First-principles data

Crystal, System, Theory, Remark, Result
"HNMe2 adsorbed on AlN(0001), with NH2 on three in four of the top Al atoms and NH3 on the rest", 1.00 intact molecules per nm², HSE06-D3//r²SCAN+rVV10, not checked against measurements; the slab has an unscreened polarization field, adsorbate binding energy Eb (more negative = stronger binding) -0.45 eV
amorphous In-Ga-O with In:Ga = 1:2, "O atom (bonded to 4 Ga; 3.54 Å from the defect) at interstitial H (charge -1; as a hydroxyl; nearest metals Ga at 2.4 Å, In at 2.5 Å, In at 2.8 Å, Ga at 2.9 Å and Ga at 3.0 Å)", r2SCAN meta-GGA, "not checked against measurements; a learned potential made the glass; it may ionize in a larger cell; metals trap two of the electrons, and in HSE06 such forms are almost never as stable as charge +1; without the cell's charged background, about 0.2 eV higher per unit of positive charge; with the core hole its sign may differ", initial-state O 1s core-level shift (CLS) from the mean O binding energy in the defect-free film 0.02 eV; initial-state O 1s core-level binding energy shift relative to the same atom in the defect-free structure 0.07 eV